DFT results

TASK gives a sheet of PoSbBr (space group P3m1) (4 layers) (remark: doubtful) a work function of 6.64 eV.

DFT (PBEsol) predicts that a (10-10) film of Ta2Nb (about 12 Å thick ({211} on the underlying cubic axes), with V for the outermost Ta) has a work function of 4.02 eV.

DFT (PBEsol) predicts that the (100) surface plane of SrPdCuAsSb (space group P4/nmm, tetragonal) (4.5 Å film) has a work function of 4.07 eV.

DFT (PBEsol) predicts that the (010) surface plane of Au₃Cu₂In (space group Cmmm, orthorhombic) (12.9 Å film) has a work function of 4.67 eV.

r2SCAN meta-GGA predicts that the (112̄0) surface plane of V₄AuAsN₂ (space group P6̄m2, hexagonal) (7.5 Å film) has a work function of 4.40 eV.

MS-PBEl predicts that the (001) surface plane of YPt₂Ge (space group Pnma, orthorhombic) (8.3 Å film) has a work function of 3.62 eV.

DFT (PBEsol) gives the (110) surface of Nb2Au3 (space group I4/mmm) (6.1 Å film) a work function of 4.55 eV.

HISS predicts that the (010) surface plane of ZrTi₅C₆ (space group C2/m, monoclinic) (9.3 Å film) has a work function of 4.04 eV.